Computed values

P-site-doped GaP (F-43m) with 3.9×10²⁰ Se atoms per cm³ (1.56% of that sublattice), non-SOC calculation, ordered array of neutral impurities, host at its undoped r2SCAN lattice constants by TASK on r²SCAN geometries (remark: not checked against measurements) => Fermi velocity relative to that of the undoped band, corrected for supercell zone folding 1, spectral weight retained by the unfolded band at E_F 88 %, Se contribution to the band at the Fermi level 2.3 %, pre-doping band weight on the replaced atom at E_F 0.6 %
AlAs (F-43m) with Si on 1.56% of the As sites (3.4×10²⁰ cm⁻³), periodic array of neutral dopants, at the undoped r2SCAN lattice, no spin-orbit coupling by LAK on r²SCAN geometries (remark: not checked against measurements; its carriers are neither clearly free nor bound) => relative valence-band velocity after folding correction, at a hole filling of one per dopant 0.84, spectral weight kept by the valence band after unfolding, at the nominal E_F for one hole per dopant 64 %, share of the band on Si in the valence band at the level that one hole per dopant would reach 11 %, pristine-crystal projected weight of the VB on the substituted atom at the level one hole per dopant would reach 1.3 %
β-Ga2O3 (C2/m) with 8.33% Ta occupancy of the Ga sublattice (N_Ta = 3.2×10²¹ cm⁻³), neutral impurity under periodic boundary conditions, site surrounded by 6 O, site-symmetry group m (C_s), cell held at the undoped r2SCAN lattice, without spin-orbit coupling by TASK on r²SCAN geometries (remark: not checked against measurements; dopant states pin the Fermi level, so the carrier count is an estimate) => band velocity relative to the undoped band's (corrected for the array's band folding, conduction band, at the level that 0.5 electrons per dopant would reach) 0.95, spectral weight kept by the unfolded band (conduction band, at the level that 0.5 electrons per dopant would reach) 86 %, share of the band on Ta (conduction band, at the level that 0.5 electrons per dopant would reach) 7.3 %, share of the band on the replaced atom before doping (conduction band, at the level that 0.5 electrons per dopant would reach) 4.2 %
P-site-doped GaP (F-43m) with 3.9×10²⁰ Te atoms per cm³ (1.56% of that sublattice), non-SOC calculation, ordered array of neutral impurities, host at its undoped r2SCAN lattice constants by DFT-r2SCAN (remark: not checked against measurements) => Fermi velocity relative to that of the undoped band, corrected for supercell zone folding 1, spectral weight retained by the unfolded band at E_F 94 %, Te contribution to the band at the Fermi level 1.7 %, pre-doping band weight on the replaced atom at E_F 0.6 %